Calculated properties

Sr2MgIr3Sn4 [P-4m2]; r2SCAN; bulk modulus K 94 GPa
lanthanum disilicate [P1]; r2SCAN; bulk modulus K 127 GPa